{"formula": "B4F2Gd4O11", "sg": "C2/c", "xc": "r2SCAN and HSE06", "strongest infrared line [cm-1]": 1272, "strongest infrared line's intensity [km/mol]": 2902, "total infrared intensity [km/mol]": 17793, "highest polar longitudinal frequency [cm-1]": 1402}
{"formula": "rocksalt strontium oxide", "sg": "Fm-3m", "xc": "DFT-r2SCAN", "strongest infrared line [cm-1]": 214, "strongest infrared line's intensity [km/mol]": 1259, "total infrared intensity [km/mol]": 1259, "highest polar longitudinal frequency [cm-1]": 470, "observed": "zone-centre LO phonon 14.47 THz (rock salt, 300 K, inelastic neutron scattering)"}